Calculated properties

The reaction HF(g) → F(surface) + 1/2 H2(g) on bare Ag(111) following fluorine adsorption, 1.2 × 10¹⁴ cm⁻² F added (0.86 nm² supercell) was studied in r²SCAN+rVV10 (remark: this method missed its lab check), where its mean differential reaction energy over the range from zero to this coverage equals -0.11 eV. Within r2SCAN, S substituting for O next to Zr substituting for Hf in monoclinic hafnium oxide (P21/c, no. 14) (O site (3 × Hf, 2.04–2.14 Å), q = +2) (remark: such values missed their lab check, which had only other elements) is found to have an initial-state Hf 4f core-level binding energy shift relative to the pristine crystal for an atom 2.9 Å from the defect center of 0.56 eV, an initial-state Hf 4f core-level binding energy shift relative to the pristine crystal for an atom 3.0 Å from the defect center of 0.45 eV and an initial-state Hf 4f core-level binding energy shift relative to the pristine crystal for an atom 3.2 Å from the defect center of 0.55 eV. One impact of a neutral 25 eV Kr atom on Br-terminated Si(100)-(2×1) (one Br per dimer atom) (incident along the surface normal, on a trajectory passing 0.93 Å from the Br atom 2.1 Å above the top and 0.70 Å from the Si atom at the top, substrate at 0 K) was studied in r²SCAN molecular dynamics (remark: not checked against measurements; a longer run might end differently; one trajectory, not a mean), where its number of substrate bonds left broken equals 0.00. Within PBEsol, the band of the symmetric stretch of H bonded to Mo and Si (mixed with the antisymmetric stretch of H bonded to Mo and Si; 2 modes per cell) at the reacting site after the step SiH3(NiPr2) → SiH3* + NiPr2* on pristine Mo(110) slab (1.1 nm² surface cell) (remark: not checked against measurements; the product may have lower forms) is found to have an infrared intensity I_⊥ (per cell, field perpendicular to the surface plane) of 9.7 km/mol. A gain peak (mostly the symmetric C-H stretch of CH3 bonded to In) in the infrared difference spectrum (after less before, reacting groups only, field normal to the surface, 20 cm-1 line width) of the step Hf-O-H* + InMe3 → Hf-O-InMe2* + CH4 (earlier: HfCl4 binds at O-H and loses Cl as HCl, then H2O replaces the grafted group's Cl with OH, releasing HCl (three times)) on α-cristobalite SiO2(101) surface with 4.9 single silanol groups per nm² (1.6 nm² surface cell) was studied in r²SCAN+rVV10 (remark: such values missed their lab check in r2SCAN+rVV10; the product may have lower forms), where its ν̃_harm equals 3029 1/cm. the aqueous cleavage of the Si-O bond of Si(OH)3-OC(O)CH3 (a cluster model of deposited SiO2) by HF with H3O⁺ (3 extra explicit H2O, [preassociated etchant] = 1 M, associative mechanism) was studied in ωB97M-V/SMD//B3LYP-D4 (remark: this method missed its lab check), where its gas-phase electronic energy component of the Gibbs free energy of activation at 25 °C equals -52.3 kJ mol⁻¹, its solvation contribution to the Gibbs free energy of activation (implicit solvent, 25 °C) equals 28.0 kJ mol⁻¹, its ΔZPE term of the free-energy barrier ΔG‡ at 25 °C equals 15.0 kJ mol⁻¹, its thermal enthalpy component of the free energy barrier at 25 °C equals -2.5 kJ mol⁻¹ and its entropic barrier −TΔS‡ at 25 °C equals 59.4 kJ mol⁻¹. One impact of a neutral 50 eV Ar atom on Si3N4 (amorphous, with F and NH, rearranged) (incident at 75° from the normal, on a line that passes 0.80 Å from H 0.7 Å above the top and 1.53 Å from N at the top, slab at 0 K) was studied in RPBE on r²SCAN geometries (remark: not checked against measurements; a longer run might end differently; one trajectory, not a mean; a learned potential made the glass), where its post-impact energy of the relaxed slab and all species leaving it, kinetic energy excluded, with respect to the original slab and the isolated projectile equals 3.02 eV. Within r²SCAN on r²SCAN+rVV10 geometries, a surface Al atom (bonded to 3 N, and to Cl of the adsorbate; 0.1 Å above the adsorbate-free surface's top heavy atom; one of 5 alike) beside reacted TaCl5 (split into Cl4Ta (on Al and N) and Cl (on Al)) on bare AlN (10-10) substrate (surface coverage 1.08 nm⁻²) (remark: other products may be lower) is found to have a ground-state QTAIM charge of Al of 2.40 e, a Bader charge on Al in the core-hole state, including the charge of the hole of 2.65 e and a spread of initial-state Al 2p3/2 binding-energy shifts over like sites (maximum minus minimum) of 0.82 eV. Within r2SCAN, Al substituting for Ga next to Si substituting for Ga in hexagonal gallium nitride (charge +1, Cs symmetry, local vibrational mode: the 4th highest of 9 found about its light atoms, mainly a stretch of N-Si) (remark: further local modes may be missing; may lie within the host's longitudinal optical band) is found to have a mode kinetic energy fraction on N at 1.79 Å from the defect's Si of 0.52, a kinetic energy distribution (KED) fraction for the Si atom in the defect of 0.13, a mode kinetic energy fraction on N at 1.78 Å from the defect's Si of 0.03, a fraction of the mode's kinetic energy on an N atom 1.88 Å from the defect's Al (larger fraction of 2 such atoms) of 0.03 and a kinetic energy distribution (KED) fraction for the more weakly contributing of 2 N atoms located 1.88 Å from the defect Al of 0.03. Within binary-encounter-Bethe (BEB) theory on Hartree-Fock orbitals with an ωB97M-V threshold, gaseous B(allyl)Me2 (name: (allyl)dimethylborane) (remark: this method missed its lab check) is found to have a total electron ionization (EI) cross-section maximum of 15.1 Å². The ligand transfer O* + TaF5 → O-TaF4* + F*, which hands F to a top Mg atom (originally bonded to 5 O) on adsorbate-free MgO(100) (1.41 nm² supercell) was studied in r²SCAN+rVV10 (remark: the saddle may be that of another motion), where its F-Mg separation at the saddle point (bond formed in the reaction) equals 1.85 Å, its Ta-O separation at the saddle point (bond formed in the reaction) equals 1.98 Å, its interatomic Ta-F distance in the activated complex (bond cleaved by the reaction) equals 4.50 Å and its lower bound on the magnitude of the transition-state imaginary frequency equals 111 1/cm. Ge substituting for Zr next to Hf substituting for Zr in monoclinic zirconia (P21/c, no. 14) (charge -1, spin 1/2, about C1 symmetry, nucleus: O with 1 Ge at 1.84 Å and 2 Zr at 2.10 to 2.18 Å, 1.84 Å from the atom with the most spin) was studied in HSE06 (remark: this charge is never the stable one), where its PAW-sphere p spin population of the atom equals 0.063 electrons.